| crystal | symmetry | measured | theory | remark | E<sub>f</sub> [eV per atom] |
|---|---|---|---|---|---|
| Ag<sub>3</sub>Rb<sub>3</sub>As<sub>2</sub> | R-3m | - | DFT-PBEsol | - | -0.32 |
| Rb4IrO4 | C2/m | - | mBEEF | doubtful: it includes the strain energy of another functional's geometry | -1.32 |
| MgO<sub>4</sub> | P2/m | - | r2SCAN+D3(BJ) | doubtful: it includes the strain energy of another functional's geometry | -0.76 |
| PuSb | P6<sub>3</sub>/mmc | PuSb (Fm-3m): formation enthalpy -150 kJ/mol, or -0.77732 eV/atom (298 K) | DFT (r2SCAN) | - | -0.97 |
| GdTiO3 | P63/mmc | - | DFT (r2SCAN) | - | -3.43 |
| MnGe<sub>2</sub>SeTe<sub>2</sub> | I4/mmm | - | DFT-PBEsol | not the ground state | -0.07 |
| CuYO<sub>3</sub> | R-3c | - | DFT-PBEsol | - | -2.06 |
| YRu2GeSi | I4mm | - | SevenNet-0 (machine-learned potential) | - | -0.81 |
| Mo3S4Te2 | P3m1 | - | rev-vdW-DF2 | - | -0.70 |
| rutile-type WO<sub>2</sub> | - | WO2 (P21/c): formation enthalpy -134 kcal/mol | DFT-PBEsol | - | -1.98 |
| MoCs<sub>3</sub>O<sub>3</sub>H<sub>3</sub> | R3 | - | DFT (r2SCAN) | - | -1.29 |
| GaTa<sub>3</sub>C<sub>2</sub> | P6<sub>3</sub>/mmc | - | revTPSS | doubtful: it includes the strain energy of another functional's geometry | -0.68 |